Computed values

According to DFT-r2SCAN, magnesium replacing indium adjacent to a phosphorus-on-indium antisite (Mg_In–P_In) in InP (charge -1, C1 symmetry, local vibrational mode: the 5th highest of 14 found about its light atoms, mostly of atoms other than the defect's P and Mg, in a phonon gap) (remark: its lab check passed, but had no case like this; further local modes may be missing) has a vibrational frequency in the harmonic approximation of 282 cm-1.
According to RPBE//r2SCAN+rVV10, the etch step (*O)3SiF + HF(g) + H2O(g) → (*O)2SiF2 + *OH + H2O(g) (HF breaking the Si-O back bond, with H2O as the proton's relay; biaxially strained by +4%) on hydroxylated α-cristobalite SiO₂(101) surface with a single-silanol density of 4.9 OH/nm² (1.76 nm² cell) (remark: r2SCAN+rVV10 missed its lab check on barriers) has a ΔE‡ relative to the adsorbed state of 1.62 eV, an ETS relative to the separated reactants of 0.85 eV, a reverse barrier from the adsorbed products of 0.78 eV and a largest cumulative energy rise from any state to a later one on the reaction and desorption pathway of 1.62 eV.
According to harmonic transition-state theory on RPBE//rev-vdW-DF2, the elementary step SiHBr₂* → SiHBr* + Br* on Si-terminated MoSi₂(101̄1) (hexagonal phase) (remark: the surface itself rearranges; a bond is so stretched that an adsorbate may be little more than its pieces; the path may not begin at the reactant's pose) has a log₁₀ of the forward rate constant kf (s⁻¹) at 200 °C of 9.4, a log₁₀ of the forward rate constant kf (s⁻¹) at 300 °C of 10.0 and a log₁₀ of the forward rate constant kf (s⁻¹) at 400 °C of 10.4.
At the r2SCAN+rVV10 level, an individual Al ad-atom on Al(111) whose topmost layer has one in four atoms replaced by Ni (remark: a lower site may have been missed; the clean slab's structure differs between functionals; the added element's arrangement is assumed) shows a nearest-neighbor Al distance at the saddle point of the minimum-barrier hop of 2.61 angstrom, a height above the topmost atom of the clean surface at the saddle point of the lowest-barrier hop of 2.11 angstrom and a magnitude of the Hirshfeld atomic spin population N↑ − N↓ of the adatom at the easiest hop's saddle point of 0.00 Bohr magnetons.
At the r2SCAN+rVV10 on rev-vdW-DF2 geometries level, an ordered monolayer of the phosphonic acid C12H11O3P (R-PO(OH)2 → RPO3H* + H*, R = biphenyl-4-yl, H* on a surface anion) on adsorbate-free GaN(101̄0) (4.06 molecules per nm², 2 per cell) (remark: not checked against measurements; protons moved, so the layer isn't quite the equation's product) shows a ΔE_rxn per molecule (vs uncoated surface + gas, negative if favourable) of -5.32 eV.
According to DFT-HSE06, Ni on Ge's site in rutile GeO2 (space group P42/mnm) (charge -1, spin 1/2, about D2h symmetry, nucleus: O with 2 Ge at 1.85 to 1.88 Å and 1 Ni at 1.88 Å, 1.88 Å from the atom with the most spin, mean of 4 alike) has a ¹⁷O hyperfine coupling (Axx + Ayy + Azz)/3 of -12.5 MHz, a ¹⁷O dipolar hyperfine coupling T (A∥ = a_iso + 2T) of 0.94 MHz, a ¹⁷O NQCC of 8.99 MHz, an asymmetry parameter η of 0.14, a spin density integrated over the atom's Voronoi cell of -0.014 electrons and an integrated s spin density inside the atomic PAW sphere of 0.001 electrons.
According to RPBE//rev-vdW-DF2, the reaction CHOH* → HCO* + H* on Rh(100) (remark: not checked against measurements) has a reaction energy relative to isolated adsorbed species, without coadsorbate interactions of -0.46 eV.
According to rev-vdW-DF2, the SiCl₄* → SiCl₃* + Cl* step on Co/Si-terminated CoSi(100) carrying 0.6 preadsorbed 1,4-diisopropyl-1,4-diazabutadiene (iPr-dad) ligands per nm² (1.56 nm² cell, iPr-dad: 1,4-diisopropyl-1,4-diazabutadiene) (remark: this method missed its lab check on clean surfaces' barriers; DFT didn't follow the whole path; the clean surface's cell may differ in width) has a change in apparent activation energy relative to the clean surface, both measured from the gas phase of -0.32 eV.